{"compound": "ordered MgS0.5Te0.5", "space_group": "P3m1", "system": "at 1 GPa", "method": "r²SCAN", "change in volume [%]": -2.074}